| Compound | Symmetry | System | Functional | Remark | Result | measured |
|---|---|---|---|---|---|---|
| Mn4GeSi3 | No. 146 | - | r2SCAN | - | bulk modulus 168 GPa | - |
| LaRu | Cmcm | - | r2SCAN | - | formation energy -0.15 eV per atom | - |
| Pd-Bi compound Pd3Bi4 | No. 12 | - | r2SCAN | - | atomic volume 23.7 A^3/atom | - |
| GaTa4Se9 (gallium tantalum selenide) | No. 156 | (0001) surface plane | r2SCAN+rVV10 | - | specific surface energy 0.10 J m⁻² | - |
| Cd6(OH)S5Cl (001) | No. 11 | - | r2SCAN+rVV10 | - | ionisation potential from a semi-local functional 7.17 eV; electron affinity χ from a semilocal functional 5.50 eV | - |
| Ag2HgSnTeS3 | No. 8 | - | r2SCAN+rVV10 | - | atomic volume 26.1 A^3/atom | - |
| Li-Ca-Zn compound Li4CaZn | No. 187 | (10-10) surface plane | PET-MAD, on structures that it relaxed and DFT didn't | on the LiCa side of (10−10), with the saddle 0.84 eV below the gas | dissociative adsorption barrier of gas-phase N2 (MLIP, on MLIP-relaxed structures) 0.00 eV | - |
| Sc3Ta2TlB8Bi | No. 156 | - | r2SCAN | - | density 8.68 g/cm³; decomposition energy (negative if stable) 127 meV per atom; cohesive energy E_c 6.20 eV per atom; Fermi-level density of states 0.23 per eV per atom | - |
| Pb3O2(OH)2·H2O (101) | No. 137 | against: GaAs | r2SCAN+rVV10 | - | ionisation potential from a semi-local functional 5.26 eV; electron affinity χ from a semilocal functional 1.95 eV | - |
| Ti5Fe4Hg2 | I4/mmm | - | r2SCAN | the magnetic order is undecided | maximum local moment m_max 1.89 μB; spontaneous magnetization 0.00 T; unsigned degree of spin polarisation at E_F 0.00 % | - |
| Cu3HgSe4 (copper mercury selenide) | No. 215 | - | r2SCAN | - | atomic volume 22.1 A^3/atom | - |
| Ba3WO6 (barium tungsten oxide) | No. 225 | - | r2SCAN+rVV10 | - | atomic volume 17.2 A^3/atom | - |
| K2Dy4Cu4S9 | C2/m | - | r2SCAN | 4f levels left out | calculated bandgap energy 1.04 eV | - |
| CaLa2ZrO6 (calcium lanthanum zirconium oxide) | No. 4 | - | r2SCAN | - | density 5.58 g/cm³; decomposition energy (negative if stable) 62 meV per atom; cohesive energy E_c 6.86 eV per atom | - |
| Na3Y4AgSe2S6 | No. 166 | - | the study of doping limits (r2SCAN, against HSE06's band edges) | - | n-type doping limit below the conduction band minimum 1.34 eV | - |
| MgZn3O4 | P-43m | - | r2SCAN | - | bulk modulus 143 GPa | - |
| Hf-Sn compound Hf2Sn | No. 62 | - | r2SCAN | - | bulk modulus 121 GPa | - |
| zinc-blende BP | No. 216 | - | r2SCAN | - | density 2.97 g/cm³; decomposition energy (negative if stable) -294 meV per atom; cohesive energy E_c 5.27 eV per atom | density = 2.97 g/cm³ (sphalerite, theoretical (X-ray) density), cohesive energy = 5.04 eV per atom (heats of formation) |
| GeSiB5 | P21/c | (201) surface | r2SCAN | - | specific surface energy 2.39 J m⁻² | - |
| KCr3Ir2S8 (potassium chromium iridium sulfide) | No. 12 | - | HSE06 | - | calculated bandgap energy 0.92 eV | - |
| Sc8Al | Cmcm | - | r2SCAN | - | G-modulus 35 GPa; elastic modulus 87 GPa | - |
| AlVO4 (aluminum vanadium oxide) | No. 63 | - | r2SCAN+rVV10 | - | atomic volume 10.6 A^3/atom | - |
| Ba16GdSc14AlO40 | Pm | - | r2SCAN | - | G-modulus 53 GPa; elastic modulus 136 GPa | - |
| Ba-Pt-Au compound Ba2PtAu2 | No. 38 | - | r2SCAN | - | bulk modulus 46 GPa | - |
| Ba7Sc6Al2O19 | P63/mmc | - | HSE06 | - | calculated bandgap energy 3.82 eV | - |
| In-Sn-Bi compound InSn2Bi | No. 59 | (010) surface plane | r2SCAN+rVV10 | - | specific surface energy 0.57 J m⁻² | - |
| SnSe4 (tin selenide) | No. 122 | - | HSE06 | - | calculated E_g (direct) 1.68 eV | - |
| Y4As3Te | No. 221 | - | r2SCAN | - | magnetic moment per atom 0.00 Bohr magnetons per atom | - |
| VSiAs (001) | No. 129 | - | r2SCAN | - | electron work function 5.09 eV | - |
| SiBCP | Pmn21 | - | r2SCAN+rVV10 | - | atomic volume 11.0 A^3/atom | - |
| Li3Cr2VO6 | C2/m | - | r2SCAN+U | - | calculated bandgap energy 1.37 eV | - |
| Ga5Al3GeO14 (01-12) | No. 146 | - | r2SCAN | may be polar | specific surface energy 1.65 J m⁻² | - |